First-principles data

| Formula | System | Functional | Remark | Result |
|---|---|---|---|---|
| a-Si:H (10% H, H12Si108 cell) | one H2O molecule, at one cell's bottleneck, in a ring of 10 Si atoms, centred 1.92 Å from the nearest atom of the undisturbed glass, closest contact O to Si 1.86 Å, at the transition state | r²SCAN+rVV10 | a learned potential made the glass; for the intact gas, which may also react with the glass; the gas is partly an ion, which semilocal DFT favours; a lower path may be missing | guest harm. vib. freq. (highest, glass fixed) 2720 cm-1; 2nd highest harmonic eigenfrequency of the guest with the glass immobilised 2670 cm-1; 3rd largest harmonic wavenumber of the guest species with the host immobilized 1350 cm-1; 4th highest harmonic vibrational wavenumber of the guest in the rigid glass 820 cm-1; 5th highest harmonic vibrational wavenumber of the guest in the rigid glass 560 cm-1; 6th highest harmonic vibrational wavenumber of the guest in the rigid glass 460 cm-1 |
| rutile TiO2 with 2 Al for Ti and 1 O vacancy in 8 formula units | lowest arrangement found, (101) film clamped to the lattice of RuO2, space group P1 | PBEsol | not checked against measurements | strain-induced energy change ΔE from the zero-stress state 4.8 meV per formula unit; mean in-plane stress σ_∥ (tension positive) -2.1 GPa; film in-plane strain set through the basal cell parameter (positive in tension) -1.80 %; in-plane strain ε_∥ applied via c (> 0 for tension) 4.96 % |
| the reaction CHC* → CH* + C* on Si-terminated TiSi(210) (axes b < c < a) | - | harmonic transition-state theory on r²SCAN+rVV10//rev-vdW-DF2 | the same calculation in rev-vdW-DF2 missed its lab check on barriers; the surface itself rearranges | 200 °C forward rate constant, log10(k/s⁻¹) 0.2; 300 °C forward rate constant, log10(k/s⁻¹) 2.5; 400 °C forward rate constant, log10(k/s⁻¹) 4.2; log10 of the reverse reaction rate per site in s⁻¹ at unit coverages and 300 °C 7.3 |
| Ga-As bond breaking by H3PO4(aq) in GaAs modeled as a GaCl2(H2O)-AsH2 cluster | pathway with the entering group first bound to the metal, at 1 M etchant with 3 more explicit waters | r²SCAN-D4/SMD//B3LYP-D4 | this method missed its lab check; the metal has fewer neighbors than in many solids, so may react far more easily than its film; the metal may hold too few waters; ωB97M-V's barriers on metals are below measured ones | maximum Gibbs energy rise from the reactants or any minimum to a later transition state at 25 °C 48.8 kJ/mol; per-bond log10 TST rate (rate in s⁻¹) for 1 M etchant at T = 25 °C 4.2 |